compound  symmetry  method  remark  mixing energy relative to U2Co2Sn and U2Pt2Sn in the P4/mbm structure [meV per atom]
U4Co3PtSn2  Amm2  PBEsol  doubtful: the cell and its end members may not have kept one structure  12.98
U4CoPt3Sn2  Amm2  SevenNet-0 (machine-learned potential)  doubtful: the cell and its end members may not have kept one structure  9.131